Q: What does r2SCANh, of the electrons alone, at long wavelengths give for rhombohedral Ba2NH (space group R-3m)?
A: The optical birefringence is 0.140 and the refractive index n is 2.347.

Q: What does r2SCAN, of the electrons alone, at long wavelengths give for Sn3WO6 (space group P1)?
A: The optical birefringence is 0.284 and the refractive index n is 2.670.

Q: What does r2SCAN, of the electrons alone, at long wavelengths give for rhombohedral ScSbTe3 (space group R3m)?
A: The optical birefringence is 0.768 and the refractive index n is 4.239.

Q: What does r2SCANh, of the electrons alone, at long wavelengths give for monoclinic Y2ZnO4 (space group C2/m)?
A: The optical birefringence is 0.057 and the refractive index n is 1.901.

Q: What does r2SCANh, of the electrons alone, at long wavelengths give for rhombohedral CdAlSbTe (space group R3m)?
A: The optical birefringence is 0.052 and the refractive index n is 2.919.

Q: What does r2SCAN, of the electrons alone, at long wavelengths give for monoclinic Cu2ZnGeTe2S2 (space group C2)?
A: The optical birefringence is 0.337 and the refractive index n is 3.434.

Q: What does HSE06, on the structure from r2SCAN+U, of the electrons alone, at long wavelengths give for orthorhombic Zn2VO4 (space group Imma)?
A: The optical birefringence is 0.221 and the refractive index n is 2.162.

Q: What does PBE0, of the electrons alone, at long wavelengths give for cubic BaSr3O4 (space group Pm-3m)?
A: The optical birefringence is 0.000 and the refractive index n is 1.855.

Q: What does HSE06, of the electrons alone, at long wavelengths give for orthorhombic Dy3GaO6 (space group Cmc2_1)?
A: The optical birefringence is 0.035 and the refractive index n is 1.922.

Task: estimate the PBE0, of the electrons alone, at long wavelengths result for orthorhombic Ca2Al6O11 (space group Pnnm).
Answer: optical birefringence 0.003 and refractive index n 1.675

Q: What does r2SCAN0, of the electrons alone, at long wavelengths give for monoclinic Al9Si2O16(BO3) (space group Cm)?
A: The optical birefringence is 0.024 and the refractive index n is 1.601.

Task: estimate the r2SCANh, of the electrons alone, at long wavelengths result for hexagonal BaIn2O4 (space group P6_3).
Answer: optical birefringence 0.066 and refractive index n 1.864